Compound  Space group  Theory  Result
tetragonal Zr6Ti4CuAg  #139  GGA-PBEsol  electronic DOS in a window of about ±0.4 eV centered on the Fermi energy 1.132 states/eV per atom; Hill-averaged shear modulus G_H 38.99 GPa; isotropic Young's modulus in the Voigt–Reuss–Hill (VRH) scheme 104.5 GPa; maximum phonon frequency at Γ (simulation cell) 229.8 cm^-1; E_mix (ref. Zr3Ti2Ag and Zr3Ti2Cu, both P4/mmm) 13.10 meV per atom; Poisson's ratio (Voigt–Reuss–Hill average) 0.341
TiNb2AlC2  P3m1  LAK  electronic DOS in a window of about ±0.4 eV centered on the Fermi energy 0.327 states/eV per atom
monoclinic NaLiScMnSe4  #10  PBEsol+SOC  electronic DOS in a window of about ±0.4 eV centered on the Fermi energy 0.240 states/eV per atom; largest on-site spin moment 3.829 Bohr magnetons; maximum absolute site-resolved orbital moment m_orb 0.025 Bohr magnetons
monoclinic Ni2AuZn  #12  LDA+SOC  electronic DOS in a window of about ±0.4 eV centered on the Fermi energy 1.094 states/eV per atom; largest on-site spin moment 0.181 Bohr magnetons; maximum absolute site-resolved orbital moment m_orb 0.012 Bohr magnetons